Computed values

Task: estimate the LAK result for Pt3Se6S2 (space group P1) (remark: doubtful: it includes the strain energy of another functional's geometry).
Answer: heat of formation -0.15 eV atom⁻¹

Task: estimate the PBEsol+D3(BJ) result for zinc-blende CdTe (space group F-43m) (strained +1.12% in shear between [001] and [110]).
Answer: strain energy Es 0.259 meV/atom and shearing stress 0.222 GPa

Task: estimate the GGA-PBEsol result for Al2ZnSe4 (space group P-42m).
Answer: low-frequency dielectric constant 9.4

Q: What does DFT-LDA give for Sn2Sb2Se5 (space group Cm)?
A: The volume is 26.8 Å³/atom.

Task: estimate the r2SCAN+D3(BJ)-ATM result for ZrNaRb2OF5 (space group I4mm).
Answer: lowest optical-branch frequency at the BZ center (negative for an imaginary mode) 38.23 cm-1, ⟨ε∞⟩ 2.254, orientationally averaged refractive index in the long-wavelength limit 1.501 and ne − no 0.044

Task: estimate the evGW0@r2SCAN result for AlHg2AgTe4 (space group I-42m).
Answer: computed smallest direct gap 0.901 eV

Q: What does N12 give for PdPtNb2 (space group I4/mmm)?
A: The heat of formation is -0.45 eV atom⁻¹.

Q: What does DD-RSH-CAM give for tetragonal TiPbO3 (space group P4mm) (uniaxially strained by +1.5% along [110], zero transverse strain)?
A: The computed smallest direct gap is 4.381 eV.

Task: estimate the SevenNet-l3i5 (machine-learned potential) result for InLaSe2 (space group R3m).
Answer: heat of formation -1.33 eV atom⁻¹

Task: estimate the MACE-MPA-0+D3(BJ) (machine-learned potential) result for PtK4P2S8 (space group P-1) (remark: without LO-TO splitting).
Answer: highest-frequency Γ mode without LO–TO splitting 572 cm-1

Task: estimate the AM05 result for Al3Mo4Ti (space group I4/mmm) (in the TiCu4Al3 lattice).
Answer: near-Fermi-level density of states (DOS, window half-width ≈ 0.2 eV) 1.046 states/eV per atom

Q: What does DFT-LDA give for Hf2SSe2Te (space group P3m1)?
A: The near-Fermi-level density of states (DOS, window half-width ≈ 0.2 eV) is 0.232 states/eV per atom.

Q: What does rMS-RPBEl give for AlRh7 (space group Fm-3m)?
A: The computed band gap Eg is 0.00 eV.

Task: estimate the HISS result for GaZn2Au (space group P4/mmm).
Answer: computed band gap Eg 0.00 eV

Task: estimate the MACE-MPA-0 (machine-learned potential) result for AgCuSc2 (space group P4/mmm).
Answer: Hill-averaged shear modulus GH 36.42 GPa, modulus of elasticity (Hill average) 93.77 GPa, C11 110.4 GPa, C12 52.62 GPa, C13 56.55 GPa and C33 108.9 GPa

Q: What does PET-MAD-S 1.6 (machine-learned potential) give for AuCaBa2 (space group P4/mmm)?
A: The B0 is 20 GPa.

Task: estimate the GGA-PBEsol result for YZrSb (space group P4/nmm).
Answer: electrical resistivity at 300 K 40.9 μΩ-cm

Task: estimate the PBEsol+D3 result for BiN2F5 (space group Immm) (remark: doubtful: it relaxed to a cell whose proportions differ from the given one's by over 8%).
Answer: me* 1.94 m₀

Q: What does r²SCAN give for CaPtCu4 (space group P-6m2)?
A: The bulk resistivity × MFP, c direction is 12.96 10⁻¹⁶ Ω m².

Task: estimate the GGA-PBEsol result for Si2CGe (space group Pmm2) (-1.5% axial strain in the [010] direction) (remark: doubtful: the k-mesh, or the interpolation on it, may be too coarse).
Answer: electrical resistivity at 300 K 56.4 μΩ-cm

Q: What does rev-vdW-DF2 give for Cd2AsCl (space group I-42d) (remark: doubtful: it includes the strain energy of another functional's geometry)?
A: The heat of formation is -0.44 eV atom⁻¹.

Q: What does DFT-LDA give for RuKCs2H6 (space group Fm-3m)?
A: The volume is 16.2 Å³/atom.

Task: estimate the HSE result for GaV6Ti (space group Amm2) (remark: doubtful: it includes the strain energy of another functional's geometry).
Answer: heat of formation -0.12 eV atom⁻¹

Q: What does PBEsol+U give for HgMnIn2F6 (space group Fm-3m)?
A: The computed band gap Eg is 1.24 eV.